Computed values

Ni2Ge3O8 in C2/m, (100) surface, film thickness 9.4 Å; PBEsol; ionization potential 5.4 eV
MgCd3Zn2S6 in P31m, (10-10) surface, 17.9 Å film; HSE06; ionization potential 6.7 eV
ScAgSnS4 in Imma; r2SCAN0; calculated widest gap near the Fermi level 1.773 eV; calculated gap between filled and empty levels 1.773 eV
Sr3CaF8 in I4/mmm, Bi substituting for Ca, 1 in 4; N12 (remark: doubtful: it includes the strain energy of another functional's geometry); substitution energy 7.4 eV
Nb4Au in C2/m; PBEsol (remark: without LO-TO splitting); highest zone-center phonon frequency 217 cm⁻¹
Sc2BiO in P4/nmm, (001) surface, film thickness 8.3 Å; r2SCAN; mean distance to the nearest neighbour 2.321 Å; distance between the film's outermost nuclei 5.708 Å; shortest distance between two atoms 2.050 Å
K2Ag2GeS4 in Fddd, Rb-on-K substitution, 1-in-8 replacement; r2SCANh; calculated widest gap near the Fermi level 2.830 eV; calculated gap between filled and empty levels 2.830 eV
ordered Sn0.0625Si0.9375 in P3m1, neutral Si interstitial, Si-rich environment, 64 atoms per supercell; MACE-MPA-0 (machine-learned potential) (remark: doubtful: a label or description may not fit the structure that was computed); formation energy 1.8 eV
CaAsSe3 in P1, Sr-on-Ca substitution (next to 7 Se), with 16.7% strontium; RS-DDH; calculated widest gap near the Fermi level 1.958 eV; calculated gap between filled and empty levels 1.958 eV
TiNb3C2N2 in R3m, neutral interstitial H atom, 32-atom supercell; r2SCAN+SOC; density of states within about 0.4 eV of the Fermi level 0.296 states/eV per atom
mercury(II) selenide in Pnma, isolated sheet, 2 layers thick; r2SCAN+D3(BJ); mean electron effective mass 0.20 electron masses
Cs2SeS2 in Cmc21; HSE06; volume 37 Å³ per atom
Mg3Zn3S5Se in Cm, neutral vacancy on the Zn sublattice (site 1 of 2), 36-atom supercell; HSE06; calculated widest gap near the Fermi level 2.306 eV; calculated gap between filled and empty levels 2.306 eV
tricopper silicide in Pm-3m, (111) surface, film thickness 10.4 Å; HSE06; calculated band gap 0.0 eV
CaAs2 in Pnma; r2SCAN; volume 23 Å³ per atom
CaMg5Cu2 in Immm, (010) surface, film thickness 8.2 Å; PBEsol; surface energy 0.8 J/m²